formula & system & functional & remark & energy of molecular adsorption, with negative values meaning bound [eV] \\
\hline
α-cristobalite SiO2(101) with 4.9 NH2 per nm² & HfCl4 adsorbed, 1.63 nm² cell & HSE06-D3(BJ)//r2SCAN+rVV10 & not checked against measurements; the slab has a lower form; the surface is metastable, as it has a lower form & -1.81 \\
clean Ru(0001) surface & HfCl4 adsorbed on a full inhibitor layer of (dimethylamino)trimethylsilane (bound by SiMe3(NMe2) → SiC5H14N* + ½ H2; 1.9 per nm²), A = 1.57 nm² per cell & optB88-vdW//r2SCAN+rVV10 & not checked against measurements; it binds more strongly between the inhibitors & -0.51 \\